L13 Pt3Cu, neutral Pt monovacancy (next to 4 Cu and 8 Pt), in the platinum-rich limit, using a cell of 32 atoms
functional: OFR2
remark: doubtful: it includes the strain energy of another functional's geometry
formation enthalpy: 1.58 eV